Simulation summary

Within harmonic transition-state theory on optB88-vdW//rev-vdW-DF2, the reaction TiF* + H* → Ti* + HF* on Si/Ti-terminated C54-TiSi2(131) (axes a < b < c) (remark: the same calculation in rev-vdW-DF2 missed its lab check on barriers; only an estimate, as no saddle converged) is found to have a log10 of the forward reaction rate per site in s⁻¹ at unit coverages and 200 °C of -8.5, a log10 of the forward reaction rate per site in s⁻¹ at unit coverages and 300 °C of -4.6, a log10 of the forward reaction rate per site in s⁻¹ at unit coverages and 400 °C of -1.8 and a common logarithm of the rate constant of the back reaction in s⁻¹ per site, at 300 °C and unit coverages of 13.1.